amorphous LaAlO3, reaction Al-O + CH3OH → Al-OCH3 + H-O of one molecule with one Al-O bond, at one 1.81 Å bond picked as typical, with the attacked Al bonded to 4 O, and the leaving O to 2 Al and 2 La at angles of 94°, 97° and 158° to the bond
functional: r2SCAN+rVV10
remark: a learned potential made the glass
calculated HOMO–LUMO gap at Γ of the initial molecule-free cell: 4.14 eV
calculated Eg (supercell, Γ, pre-reaction complex): 4.25 eV

a-GeS2, reaction Ge-S + H2S → Ge-SH + H-S of one molecule with one Ge-S bond, site selected as typical, Ge–S distance 2.22 Å, first shell of 4 S for the attacked Ge and 2 Ge for the leaving S, Ge–S–Ge = 106°
functional: PBE0-D3(BJ) on r2SCAN+rVV10 geometries
remark: a learned potential made the glass
calculated HOMO–LUMO gap at Γ of the initial molecule-free cell: 3.00 eV
calculated Eg (supercell, Γ, pre-reaction complex): 3.05 eV
calculated Γ-point band gap of the cell at the transition state: 2.91 eV
calculated supercell band gap at Γ in the product state: 3.03 eV

hydrogenated amorphous silicon carbide (SiC:H) with 42% H (modelled as Si40C44H60), reaction Si-H + CH3OH → Si-OCH3 + H2 of one molecule with one Si-H bond, at one 1.48 Å bond picked as typical, with the attacked Si bonded to 1 H and 3 C, and the leaving H to 1 Si
functional: PBE0-D3(BJ) on r2SCAN+rVV10 geometries
remark: the glass is a bond-switching model
calculated HOMO–LUMO gap at Γ of the initial molecule-free cell: 4.57 eV
calculated Eg (supercell, Γ, pre-reaction complex): 4.54 eV
calculated Γ-point band gap of the cell at the transition state: 4.36 eV
calculated supercell band gap at Γ in the product state: 4.56 eV

Si-rich hydrogenated amorphous silicon nitride (a-SiN:H, 13 at.% H, Si52N56H16 supercell), reaction Si-N + HCl → Si-Cl + H-N of one molecule with one Si-N bond, at one reaction site screened for a low transition-state energy, with a 1.76 Å bond, first shell of attacked Si: 3 N and 1 Si, of leaving N: 3 Si at 106° and 117° from that bond
functional: PBE0-D3(BJ) on r2SCAN+rVV10 geometries
remark: the glass is a bond-switching model; the attacked bond doesn't fully break
calculated supercell band gap at Γ in the product state: 3.96 eV

a-SiOCN (11 at.% H, Si40O40N18C10H14 supercell), reaction Si-O + HCl → Si-Cl + H-O of one molecule with one Si-O bond, at a representative 1.66 Å Si–O bond, attacked Si coordinated by 2 O, 1 N and 1 C, leaving O by 2 Si, Si–O–Si angle 120°
functional: PBE0-D3(BJ) on r2SCAN+rVV10 geometries
remark: the glass is a bond-switching model; the highest of 2 saddles
calculated Γ-point band gap of the cell at the transition state: 6.21 eV

a-GeSe, reaction Ge-Se + CH3OH → Ge-OCH3 + H-Se of one molecule with one Ge-Se bond, at one 2.41 Å bond picked for a low transition state and for a low product, with the attacked Ge bonded to 1 Se and 3 Ge, and the leaving Se to 2 Ge at an angle of 113° to the bond
functional: PBE0-D3(BJ) on r2SCAN+rVV10 geometries
remark: a learned potential made the glass
calculated HOMO–LUMO gap at Γ of the initial molecule-free cell: 1.99 eV
calculated Eg (supercell, Γ, pre-reaction complex): 2.02 eV

a-Nb2O5, reaction Nb-O + HCl → Nb-Cl + H-O of one molecule with one Nb-O bond, for one 1.79 Å Nb–O bond chosen for its low-energy transition state, attacked Nb coordinated by 6 O, leaving O by 2 Nb, Nb–O–Nb angle 144°
functional: r2SCAN+rVV10
remark: a learned potential made the glass; the molecule falls apart with no barrier; the attacked bond doesn't fully break
calculated supercell band gap at Γ in the product state: 3.19 eV

a-Na2Si2O5, reaction Na-O + HF → Na-F + H-O of one molecule with one Na-O bond, a single bond of length 2.55 Å selected for low TS energy, target Na bound to 5 O, departing O bound to 1 Si plus 3 Na at 84°, 89° and 161° from the bond
functional: PBE0-D3(BJ) on r2SCAN+rVV10 geometries
remark: a learned potential made the glass
calculated HOMO–LUMO gap at Γ of the initial molecule-free cell: 6.20 eV